Calculated properties

Crystal, Space group, Theory, Energy relative to fcc [meV atom⁻¹]
Rh, Cmcm, PET-OMat-S (machine-learned potential), 105.4